compound; space group; case; theory; result
BaNiO2; Cmcm, orthorhombic; Ir_{Ni} defect, dopant: Ir, 25%; HSE06 hybrid DFT; calculated gap between filled and empty levels 0.000 eV
Ba7Sr4Ca; P-3m1; (10-10) surface, 5.8 Å film; r2SCAN+D3(BJ)-ATM; work function 2.35 eV